## KAgZrS3 (space group P21/m)
r2SCAN meta-GGA results
hole effective mass along b: 0.50 m0
effective mass of holes in the [101] direction: 1.6 m0

## NOF (space group P212121)
r²SCAN+rVV10 results
hole effective mass along b: 3.4 m0
effective hole mass parallel to a: 20 m0

## Sc2AlCrS6 (space group R3)
r2SCAN meta-GGA results
effective mass of holes in the a–b plane: 1.3 m0
hole effective mass along the c axis: 0.52 m0

## CsRb2H3 (space group P-3m1)
r²SCAN+rVV10 results
effective mass of holes in the a–b plane: 1.1 m0
hole effective mass along the c axis: 0.77 m0

## Ba2AlTaS6 (space group R-3m)
r2SCAN meta-GGA results
effective mass of holes in the a–b plane: 0.56 m0
hole effective mass along the c axis: 1.2 m0

## BaSr5Te6 (space group C2/m)
r²SCAN+rVV10 results
hole effective mass along b: 0.66 m0
hole effective mass along a direction 5° from [101]: 0.67 m0
hole effective mass along a direction 5° from [10−1]: 0.68 m0

## La2ScAlO6 (space group P21/c)
r2SCAN meta-GGA results
hole band mass in a direction inclined at 8° to [001]: 1.2 m0
hole effective mass along b: 2.2 m0
m* of holes at 8° from the normal to (100): 5.9 m0

## V4O3F9 (space group P1)
r²SCAN+U results
hole effective mass along b: 1.5 m0

## Li2FeF5 (space group Cmcm)
r²SCAN+U results
hole effective mass along the c axis: 10 m0
hole effective mass along b: 13 m0

## Rb2SeOF4 (space group Cmcm)
r2SCAN meta-GGA results
effective hole mass parallel to a: 8.5 m0
hole effective mass along the c axis: 16 m0

## GaAl2Te3 (space group C2/m)
r²SCAN+rVV10 results
hole effective mass m_h* at 6° from [100]: 0.48 m0
hole effective mass along b: 1.4 m0
hole effective mass m_h* at 6° from the (001) normal: 4.9 m0

## BeSe (space group P-3m1)
r²SCAN+rVV10 results
effective mass of holes in the a–b plane: 0.65 m0
hole effective mass along the c axis: 4.3 m0

## MgS (space group P63mc)
r2SCAN meta-GGA results
effective mass of holes in the a–b plane: 3.3 m0
hole effective mass along the c axis: 1.5 m0

## ScTiV2O6 (space group R3)
r²SCAN+U results
effective mass of holes in the a–b plane: 19 m0

## RbZnIn2Br5 (space group I4/mcm)
r²SCAN+rVV10 results
effective mass of holes in the a–b plane: 0.49 m0
hole effective mass along the c axis: 6.4 m0

## BaMg2Ga2N4 (space group Cm)
r2SCAN meta-GGA results
hole band mass in a direction inclined at 18° to [001]: 2.0 m0
m* of holes at 18° from the normal to (100): 2.1 m0
hole effective mass along b: 2.7 m0

## CaBe(PO4)F (space group P21/c)
r2SCAN meta-GGA results
effective hole mass parallel to a: 6.8 m0
hole effective mass along b: 9.3 m0
out-of-plane hole effective mass (⊥ ab): 24 m0

## In2Te3 (space group Cc)
r²SCAN+rVV10 results
hole band mass in a direction inclined at 3° to [001]: 0.26 m0
m* of holes at 3° from the normal to (100): 1.1 m0
hole effective mass along b: 2.9 m0
expt.: In2Te3 (F-43m): hole mass = 1.23 m_e (300 K)

## CH3EuO7S (space group P43)
r²SCAN+rVV10 results
effective mass of holes in the a–b plane: 42 m0
hole effective mass along the c axis: 24 m0

## Ag5CrCl8 (space group Cmmm)
r²SCAN+U results
hole effective mass along b: 0.69 m0
effective hole mass parallel to a: 1.4 m0
hole effective mass along the c axis: 1.7 m0

## CsPbCuS2 (space group P2/c)
r²SCAN+rVV10 results
hole band mass in a direction inclined at 3° to [001]: 0.84 m0
hole effective mass along b: 0.92 m0
m* of holes at 3° from the normal to (100): 34 m0

## CsAg2InBr6 (space group R3)
r²SCAN+rVV10 results
effective mass of holes in the a–b plane: 2.5 m0
hole effective mass along the c axis: 0.97 m0

## C8H8OS (space group P21/c)
r²SCAN+rVV10 results
hole effective mass m_h* at 9° from [100]: 6.0 m0
hole effective mass m_h* at 9° from the (001) normal: 6.8 m0
hole effective mass along b: 10 m0

## TlIO3 (space group R3m)
r2SCAN meta-GGA results
effective mass of holes in the a–b plane: 1.9 m0
hole effective mass along the c axis: 1.5 m0

## K4MgCl6 (space group R-3c)
r²SCAN+rVV10 results
effective mass of holes in the a–b plane: 14 m0
hole effective mass along the c axis: 30 m0

## Li3NiFe3O8 (space group R-3m)
r²SCAN+U results
effective mass of holes in the a–b plane: 2.0 m0

## C10H18O5 (space group C2)
r²SCAN+rVV10 results
hole effective mass along b: 40 m0

## BiCd2SbO6 (space group R3)
r2SCAN meta-GGA results
effective mass of holes in the a–b plane: 2.5 m0
hole effective mass along the c axis: 1.6 m0

## ScVSbO6 (space group C2/c)
r²SCAN+U results
hole effective mass along a direction 20° from [10−1]: 5.6 m0
hole effective mass along b: 7.6 m0
hole effective mass along a direction 12° from [101]: 13 m0

## CsLiPtBr6 (space group P312)
r²SCAN+rVV10 results
effective mass of holes in the a–b plane: 7.4 m0
hole effective mass along the c axis: 12 m0

## C6H11NO3S (space group C2)
r²SCAN+rVV10 results
m* of holes at 10° from the normal to (100): 8.3 m0
hole effective mass along b: 15 m0
hole band mass in a direction inclined at 10° to [001]: 39 m0

## α-Li3Fe2(PO4)3
r²SCAN+U results
hole effective mass m_h* at 4° from [100]: 3.4 m0
hole effective mass m_h* at 4° from the (001) normal: 4.8 m0
hole effective mass along b: 32 m0